RPBE run on Ta at the Σ7 (321)[-111] symmetric tilt grain boundary in bcc Mo, 1.08 solute atoms per nm² (remark: the same calculation in r2SCAN missed its lab check) finished: ΔE_seg of the lowest-energy segregation site vs. the most stable bulk Mo site (negative = favourable) = -0.16 eV